{"compound": "methylated a-SiO2 representing SiOCH, with surface densities of 2.8 nm⁻² for Si-CH3 and 1.4 nm⁻² for OH", "system": "reaction C4H10O3P* + H2 → BuPO3H2 + H* at a full inhibitor layer of butylphosphonic acid (bound by BuPO3H2 + OH* → PC4H10O3* + H2O; 0.7 per nm²), 1.45 nm² supercell", "method": "optB88-vdW//r²SCAN+rVV10", "remark": "r2SCAN+rVV10 missed its lab check on layers' densities and losses; one patch of a glass that a learned potential made; the slab may have a lower form", "activation barrier (from the adsorbed state) [eV]": 1.80, "transition-state energy (relative to the separated reactants) [eV]": 1.66, "reaction energy (from the separated reactants to the adsorbed products) [eV]": 1.02, "reaction energy (from the separated reactants to the separated products) [eV]": 1.78, "desorption energy of the gaseous product [eV]": 0.76}
{"compound": "H-terminated Si(110) (one H per surface Si atom)", "system": "etch step (*Si)(*SiH)2SiH + H2O(g) + H2O(g) → (*Si)(*SiH)2Si(OH) + H2(g) + H2O(g) (H2O replacing H, with a second H2O as the proton's relay), 1.25 nm² surface cell", "method": "HSE06-D3(BJ)//r²SCAN+rVV10 with a CCSD(T) cluster correction", "remark": "r2SCAN+rVV10 missed its lab check on barriers", "activation barrier (from the adsorbed state) [eV]": 1.77, "transition-state energy (relative to the separated reactants) [eV]": 1.31, "reverse barrier (from the adsorbed products) [eV]": 2.13}